crystal; symmetry; experimental value; method; result
sodium niobate (NaNbO₃); Pnma; NaNbO3 (Pbcm): formation enthalpy = -1315.9 kJ/mol (298 K); r2SCAN; E_f -2.7 eV/atom
rock-salt cobalt(II) oxide; Fm3̄m; density = 6.438 g/cm³ (rock salt, 299 K, X-ray density), cohesive energy = 911.8 kJ/mol (298 K); r2SCAN; "crystallographic density D_x 6.58 g/cm3; energy above the lowest-energy combination of other phases 120 meV atom⁻¹; E_coh 4.86 eV/atom"
LiAsTeS; P21/m; -; HSE06; calculated minimum direct energy gap 0.47 eV
Rb2Cd2O3; P21/c; -; r2SCAN+rVV10; E_f -1.3 eV/atom
antifluorite Li2S; Fm-3m; -; r2SCAN; "shear modulus of elasticity 35.3 GPa; Young's modulus (Y) 83 GPa"
NiNa₅O₂S; P4/mmm; -; r2SCAN; "crystallographic density D_x 2.39 g/cm3; energy above the lowest-energy combination of other phases 19 meV atom⁻¹; E_coh 3.32 eV/atom"
ordered MnBr₀.₅Cl₁.₅; P3̄m1; -; PBE; "maximum atomic magnetic moment μ_max 4.36 μB; μ_0M_s 0.42 T; energy of the lowest non-ferromagnetic order relative to the ferromagnetic state -56 meV per magnetic atom"
PdTl₂I₂Cl₄; I4/mmm; -; r2SCAN+rVV10; magnetic moment per atom 0.0 Bohr magnetons per atom
CoCrBr4; P21212; -; r2SCAN+U+rVV10; calculated minimum direct energy gap 1.34 eV
Al₃RhNi₂; P4/mmm; -; PBEsol; "crystallographic density D_x 6.82 g/cm3; N(E_F) 0.38 per eV per atom"
wurtsalt ZrZnN₂; -; -; r2SCAN; calculated electronic band gap 2.5 eV
NaLiBeO2; Pbcm; -; r2SCAN+rVV10; E_f -2.2 eV/atom